First-principles data

Compound, Space group, Method, Result
FeBa2As2O6, C2/m, r²SCAN+U, elastic constant C11 141 GPa; elastic constant C12 42.5 GPa; elastic constant C13 8.6 GPa; elastic constant C22 104 GPa; elastic constant C23 7.3 GPa; elastic constant C33 50.2 GPa
InAg5Sc6, Cmmm, r2SCAN, elastic constant C11 142 GPa; elastic constant C12 41.7 GPa; elastic constant C13 74.3 GPa; elastic constant C22 144 GPa; elastic constant C23 72.4 GPa; elastic constant C33 110 GPa
NaBr·2H2O, P21/c, r²SCAN+rVV10, elastic constant C11 26.8 GPa; elastic constant C12 13.6 GPa; elastic constant C13 15.8 GPa; elastic constant C22 33.3 GPa; elastic constant C23 17.0 GPa; elastic constant C33 30.7 GPa
FeLaCN, P4/nmm, r2SCAN, elastic constant C11 255 GPa; elastic constant C12 189 GPa; elastic constant C13 70.4 GPa; elastic constant C33 309 GPa; elastic constant C44 73.0 GPa; elastic constant C66 153 GPa
TlPdSm, P-62m, r2SCAN, elastic constant C11 131 GPa; elastic constant C12 75.2 GPa; elastic constant C13 70.6 GPa; elastic constant C33 113 GPa; elastic constant C44 38.2 GPa
Au3CuSr4, Pmm2, r2SCAN, elastic constant C44 23.0 GPa; elastic constant C55 19.7 GPa; elastic constant C66 20.9 GPa
Cs2Zn3S4, Ibam, r²SCAN+rVV10, elastic constant C11 64.3 GPa; elastic constant C12 25.2 GPa; elastic constant C13 21.6 GPa; elastic constant C22 62.7 GPa; elastic constant C23 25.8 GPa; elastic constant C33 51.3 GPa
HoHO, F-43m, r2SCAN, elastic constant C11 264 GPa; elastic constant C12 81.7 GPa; elastic constant C44 80.7 GPa